Calculated properties

We ran r2SCAN+rVV10 on EtSH adsorbed on Ge(100)-(2×1), with one H on each dimer atom (molecular adsorption, coverage 0.78 nm⁻²) and found that its shortest non-bonded adsorbate S to surface H distance is 3.03 Å.
We ran r2SCAN+rVV10 on H2S on Co(0001)-(1×1)-H with H in fcc hollow sites (molecular adsorption, coverage 1.19 nm⁻²) and found that its shortest non-bonded adsorbate S to surface H distance is 2.87 Å and its largest Δd(S-H) on adsorption is 0.003 Å.
We ran r2SCAN+rVV10 on H2S on C(100)-(2×1):H with one H per dimer carbon (molecular adsorption, coverage 0.99 nm⁻²) and found that its shortest non-bonded adsorbate S to surface H distance is 2.84 Å and its largest Δd(S-H) on adsorption is 0.001 Å.
We ran r2SCAN+rVV10 on EtSH adsorbed on TiN(111), with a full layer of NH in the places of the next N (molecular adsorption, coverage 1.08 nm⁻²) (remark: an idealized termination) and found that its shortest non-bonded adsorbate S to surface H distance is 2.71 Å.